Calculated properties

formula  space group  theory  remark  result
BaCaO6RuSr  F-43m, cubic  HSE06 hybrid DFT  not the ground state  atomic volume 14.1 Å³/atom
Li4CuNBr2  Immm  r2SCAN meta-GGA  -  calculated energy band gap 1.45 eV